{"formula": "tetragonal rutile tin(IV) oxide", "case": "Sc substituting for Sn, lowest-energy configuration for each charge state", "xc": "hybrid DFT (HSE06)", "remark": "not checked against measurements", "acceptor ionization energy (0/−1) [eV]": 0.58, "pressure derivative of the (0/-1) level position above the valence-band maximum [meV/GPa]": -5, "shift per unit pressure of the (0/-1) trap depth measured from the conduction band edge, E_C − E_T [meV/GPa]": 60}